Crystal; System; Theory; Remark; Quadrupole coupling C_Q of ¹⁷O [MHz]; Field-gradient asymmetry η
low-density amorphous structure of InGaZnO4 at 5.24 grams per cubic centimetre; "O atom (bonded to 2 In and 1 Zn; 3.30 Å from the defect) at an O vacancy (charge 0; the missing O was bonded to 3 In and 1 Zn; nearest metals In at 1.5 Å, In at 2.0 Å, Zn at 2.8 Å, In at 2.8 Å and In at 3.3 Å)"; r²SCAN; "such values missed their lab check; a learned potential made the glass"; 4.38; 0.35